Calculated properties

N on O's site with added H near the interface of amorphous Al2O3 on ZnO(11-20), 2.3 Å from interface 1 on the ZnO side; r2SCAN (remark: one site in one model; the passivant doesn't stay bonded at the defect; not checked against measurements); binding energy (positive if bound) relative to interstitial H 5.5 Å into the ZnO (Fermi level at the VBM of ZnO): 0.67 eV